| crystal | space group | case | functional | result |
|---|---|---|---|---|
| ordered Ga0.75Al0.25N | Pm | - | r2SCAN with the gap of HSE06, with independent particles | k_film(532 nm) 0.00; real part of the film's complex refractive index at 532 nm 2.23 |
| NaGd2Se3 | C2/m | - | r²SCAN | ρ 6.31 g/cm3; energy relative to competing phases 7 meV per atom; energy of cohesion 4.76 eV/atom; total density of states (TDOS) at EF 0.32 per eV per atom |
| SnP2Se6 | R3 | - | strained cells' stresses (r2SCAN+rVV10) | P-wave modulus M as provided to AMSET 42 GPa |
| Cu3PSe2S2 | C2 | - | r²SCAN | G-modulus 33 GPa; elastic modulus (E) 88 GPa |
| Ti5Al2CN2 | R-3m | (01-18) surface | r²SCAN | surface energy σ 2.1 J/m² |
| NaMgScMoO6 | P2_1 | - | a switching path (energies and Berry phases in r2SCAN) | intrinsic coercive field 51.0 MV/cm |
| Rb2Cd3In | Pmma | - | r²SCAN | enthalpy of formation -0.1 eV/atom |
| Hg2CdS3 | Cc | - | HSE | computed band gap 0.9 eV |
| CaNiIn2 | Cmcm | (130) face, non-spin-polarized | r²SCAN | surface energy σ 0.9 J/m² |
| FeCoB | Fmmm | - | r²SCAN | inverse absorption coefficient α⁻¹ at 30.4 nm from time-dependent density functional theory 19.6 nm; inverse absorption coefficient α⁻¹ at 58.4 nm from time-dependent density functional theory 5.9 nm; reflectivity at 30.4 nm (TDDFT) 1.25 %; reflectivity at 58.4 nm (TDDFT) 28.7 % |
| Pd2InAs | P2_1/c | (111) face | r²SCAN | E_vac − EF 4.7 eV |
| Pr2Ti2O5S2 | I4/mmm | - | HSE06, on the structure from r2SCANh, of the electrons alone, at long wavelengths | HSE06 refractive index 2.376; HSE06-calculated refractive-index anisotropy Δn 0.011 |
| Cr2TiO5 | Cmcm | - | r2SCAN+U | G-modulus 94 GPa; elastic modulus (E) 242 GPa |
| Zr9TiIn2 | P4/mmm | - | PBEsol with the coupling to phonons | γ 46.58 mJ/(mol K²) |
| Cu2TiTe3 | C2/m | - | r²SCAN | spectral width of the hyperbolic region 0.00 eV; CIE 1976 a,b chroma 1; L* value 70.7; a* 0.00; b* 1; α_sol (flat surface) 58 % |
| Co7Al3 | P4/mmm | - | r2SCAN, from the Fermi surface | mean plasma energy ħω_p 4.16 eV |
| CuBe2GaTe4 | I-42m | - | Boltzmann equation in r2SCAN | proportion of κL due to wave-like phonon tunnelling at 300 K (Boltzmann equation, r2SCAN) 0.39 %; ratio of the largest to the smallest principal lattice thermal conductivity at 300 K calculated with r2SCAN 1.19; lattice thermal conductivity along the least conductive direction at 300 K (r2SCAN) 17.51 W/m-K; mean phonon Γ/ω (r2SCAN, 300 K) 0.7 %; average lattice thermal conductivity at 300 K from the Boltzmann transport equation with r2SCAN 19.70 W/m-K |
| Cs2Sb3Te6 | C2/m | - | r2SCAN+rVV10 | mean atomic volume 40 Å^3/atom |
| ScSnH | P-6m2 | - | r²SCAN | mean atomic volume 16 Å^3/atom |
| LuMn6Sn4Ge2 | P6/mmm | - | r²SCAN | mean atomic volume 18 Å^3/atom |
| CaIn2P2 | P6_3/mmc | (10-10) face | r2SCAN+rVV10 | E_vac − EF 3.5 eV |
| PbSnTeSe | R3m | - | r2SCAN+rVV10 | G-modulus 26 GPa; elastic modulus (E) 66 GPa |
| WNi6Al | P4/mmm | - | r2SCAN, Reuss's bound at 300 K | BR (300 K, r2SCAN) 220.7 GPa |
| NaAuP | Cmce | - | r2SCAN+rVV10 | enthalpy of formation -0.4 eV/atom |
| Nb3S2 | I4/mmm | - | G0W0 from r2SCAN | G0W0/r2SCAN relative band narrowing at EF 5 %; occupied bandwidth from G₀W₀ on top of r²SCAN 7.67 eV; G_0W_0(r²SCAN) QP spectral weight Z at the Fermi energy 0.716 |
| ZnInAlS4 | I-4 | - | r2SCAN+rVV10 | integrated intensity of the strongest infrared band 675 km/mol per formula unit; total IR intensity per unit volume 15.81 km/mol per Å³; IR intensity ratio I_max/ΣI 27 %; highest zone-centre vibrational wavenumber excluding the longitudinal-optical (LO) shift 453 1/cm |
| β-gallium monosulfide | P6_3/mmc | - | phonons at Γ and the response to a field (r2SCAN+rVV10) | static relative permittivity supplied to AMSET 8.0; effective polar-optical-phonon (POP) energy 44 meV |
| SnGeO3 | R-3 | - | TASK | computed band gap 3.4 eV |
| ordered Ga0.75Al0.25P | I-42m | - | ensemble Monte Carlo (on r2SCAN's valleys corrected by HSE06) | electron drift velocity reduction from E_peak to 2E_peak (T = 600 K) 12 %; electron vd,max (600 K) 0.697 10⁷ cm/s; field strength at which the electron drift velocity rises to 90% of its maximum (T = 600 K) 93 kV/cm; longitudinal electron mobility (∥ E, Monte Carlo, 600 K) 110 cm²/Vs; average electron energy at 100 kV/cm and 600 K 0.158 eV; mean electron velocity over the first 50 nm of travel (E = 100 kV/cm, T = 600 K) 0.66 10⁷ cm/s |
| tungsten semicarbide | P-31m | - | Ziman's formula (on r2SCAN's electron-phonon coupling, with PBEsol's spin-orbit correction) | temperature coefficient of the phonon-limited resistivity at 300 K (r2SCAN, with any spin-orbit correction) 0.376 % per K |
| Mg2Co5B4 | Fmmm | - | r2SCAN, Reuss's bound at 300 K | BR (300 K, r2SCAN) 173.5 GPa |
| ZnBe2S3 | Fdd2 | (132) face | r²SCAN | surface energy σ 0.6 J/m² |